DFT results

When Pu₂Au₂In in P4/mbm, #127 is calculated with PBEsol+D3(BJ) (remark: not the ground state), the volume is 22 Å³/atom.

When MnAgCuAl in F-43m, #216 ((001) plane strained biaxially by +2%) is calculated with MACE-MPA-0 (machine-learned potential), the volume is 15 Å³/atom.